Calculated properties

1. triclinic Sn₃W₂O₉ in P1̄: DFT-r2SCAN formation energy -1.88 eV per atom
2. orthorhombic AgHg₂GaTe₄ in Pmn2₁: r²SCAN+rVV10 formation energy -0.23 eV per atom
3. W3Te4Se2 in C2/c: DFT-HSE06 formation energy -0.29 eV per atom
4. orthorhombic GeSb₂Te₄ in Pnma: DFT-r2SCAN formation energy -0.07 eV per atom [measured: GeSb2Te4 (phase not stated): formation enthalpy -92 kJ/mol, or -0.136 eV/atom]